DFT results

A recoiling F atom in AlF3 (α-AlF3 structure, bonded to 2 Al, 176-atom cell at 0 K, kicked along [0.7 0.3 -1 0.95], 28° from pointing at a bonded neighbour, on a line that passes 0.8 Å from the F atom 5.0 Å ahead) was studied in r2SCAN molecular dynamics (remark: not checked against measurements; from the kinematics of one head-on collision with a free atom), where its threshold Xe ion energy for any lasting displacement damage equals 92.8 eV and its threshold electron energy for any lasting knock-on damage equals 279 keV.
A primary knock-on nitrogen atom in Si2N2O (sinoite structure, axes c < b < a, bonded to 3 Si, 200-atom cell at 0 K, kicked along [-0.82 0.89 1], 38° from pointing at a bonded neighbour, on a line that passes 1.0 Å from the O atom 2.5 Å ahead) was studied in r2SCAN molecular dynamics (remark: this method missed its lab check in oxides; from the kinematics of one head-on collision with a free atom), where its threshold Xe ion energy for any lasting displacement damage equals 56.5 eV and its threshold electron energy for any lasting knock-on damage equals 113 keV.
Within r2SCAN molecular dynamics, a recoiling Mo atom in MoS2 (2H polytype, bonded to 6 S, 150-atom cell at 0 K, at r2SCAN+rVV10's lattice, kicked along [1 -0.71 -0.29 -0.73], 24° from pointing at a bonded neighbour, on a line that passes 1.0 Å from the S atom 2.2 Å ahead) (remark: not checked against measurements; from the kinematics of one head-on collision with a free atom) is found to have a threshold Xe ion energy for any lasting displacement damage of 20.2 eV and a threshold electron energy for any lasting knock-on damage of 557 keV.
Within r2SCAN molecular dynamics, a primary knock-on aluminum atom in AlSb in F-43m, No. 216 (bonded to 4 Sb, 144-atom cell at 0 K, kicked about 3° off [-1-1-1], 68° from pointing at a bonded neighbour, on a line that passes 2.3 Å from the Sb atom 4.6 Å ahead) (remark: not checked against measurements; may depend on the cell's size, as an interstitial ended nearer an image of its vacancy; from the kinematics of one head-on collision with a free atom) is found to have a threshold Xe ion energy for any lasting displacement damage of 41.9 eV and a threshold electron energy for any lasting knock-on damage of 237 keV.